{"formula": "Ir2PtNiSi4", "sg": "Pm", "case": "(100) biaxial strain, ε = -3%", "xc": "DFT-r2SCAN", "lattice constant a [Å]": 5.514, "lattice constant b [Å]": 3.371, "lattice constant c [Å]": 5.801, "density [g/cm³]": 11.56, "mean distance to the nearest neighbour [Å]": 2.348, "shortest distance from Ir to its first shell of neighbours [Å]": 2.336}